DFT results

[optB86b-vdW on r²SCAN geometries] tungsten (Pm-3n, cubic), gallium impurity atoms dissolved (remark: the same calculation in r2SCAN missed its lab check on differences between solutes): equilibrium E_a for diffusion via vacancies, from the ground-state site = 6.12 eV
[optB86b-vdW on r²SCAN geometries] hafnium (P6_3/mmc, hexagonal), gallium impurity atoms dissolved (remark: the same calculation in r2SCAN missed its lab check on differences between solutes): equilibrium E_a for diffusion via vacancies, from the ground-state site = 3.09 eV
[PBEsol on r²SCAN geometries] silver (Fm-3m, cubic), osmium impurity atoms dissolved (remark: the same calculation in r2SCAN missed its lab check on differences between solutes): equilibrium E_a for diffusion via vacancies, from the ground-state site = 2.65 eV
[optB86b-vdW on r²SCAN geometries] osmium (P6_3/mmc, hexagonal), calcium impurity atoms dissolved (remark: the same calculation in r2SCAN missed its lab check on differences between solutes): equilibrium E_a for diffusion via vacancies, from the ground-state site = 5.45 eV